Crystal & Symmetry & Case & Method & Result \\
\hline
GaAlSeS & P3m1 & +2.4% biaxial strain in the (0001) plane & r2SCAN+D3(BJ) & E(ε) − E(0) 10.61 meV atom⁻¹; mean in-plane normal stress in the tension-positive convention 2.989 GPa \\
PrAlSn & I4_1md & -1.5% biaxial strain parallel to (001) & SevenNet-0 (machine-learned potential) & E(ε) − E(0) 2.391 meV atom⁻¹; mean in-plane normal stress in the tension-positive convention -1.002 GPa \\
B5P3As2 & R3m & ε_[0001] = -1.5%, uniaxial & PET-OMAD-S (machine-learned potential) & E(ε) − E(0) 2.711 meV atom⁻¹; axial stress under uniaxial loading (tensile positive) -4.856 GPa \\
RuCo5 & Amm2 & +3% biaxial strain parallel to (100) & SevenNet-l3i5 (machine-learned potential) & E(ε) − E(0) 23.20 meV atom⁻¹; mean in-plane normal stress in the tension-positive convention 9.991 GPa \\
WSeTe & - & two-dimensional crystal, uniaxial strain of +0.75% parallel to the shortest primitive vector & CHGNet 0.3.0 (machine-learned potential) & E(ε) − E(0) 0.330 meV atom⁻¹; in-plane uniaxial stress (+ tensile, − compressive) 0.416 N/m \\
Sn5CdO6 & Pmm2 & -0.5% biaxial strain parallel to (001) & PBE+D3(BJ) & E(ε) − E(0) 0.493 meV atom⁻¹; mean in-plane normal stress in the tension-positive convention -0.772 GPa \\
IrCuAl3 & P3m1 & -3.6% biaxial strain parallel to (10-10) & PET-MAD-S 1.6 (machine-learned potential) & E(ε) − E(0) 36.72 meV atom⁻¹; mean in-plane normal stress in the tension-positive convention -11.40 GPa \\
ordered Sn0.75Si0.25O2 & R-3 & uniaxially strained by +3% along [11-20], zero transverse strain & DFT-PBE & E(ε) − E(0) 9.963 meV atom⁻¹; axial stress under uniaxial loading (tensile positive) 10.29 GPa \\
Sn3Se2Te & P-3m1 & -1.5% biaxial strain parallel to (0001) & DFT-PBEsol & E(ε) − E(0) 3.110 meV atom⁻¹; mean in-plane normal stress in the tension-positive convention -1.130 GPa \\
cubic BTO & Pm-3m & +2.4% biaxial strain parallel to (001) & DFT-PBEsol & E(ε) − E(0) 14.40 meV atom⁻¹; mean in-plane normal stress in the tension-positive convention 7.407 GPa \\
GaAlSb2 & Cm & +2.25% shear strain between [100] and [010] & MACE-MPA-0 (machine-learned potential) & E(ε) − E(0) 0.917 meV atom⁻¹; σ_shear 0.544 GPa \\
Sn5SSeTe3 & I4mm & +2% biaxial strain in the (110) plane & CHGNet 0.3.0 (machine-learned potential) & E(ε) − E(0) 1.458 meV atom⁻¹; mean in-plane normal stress in the tension-positive convention 0.360 GPa \\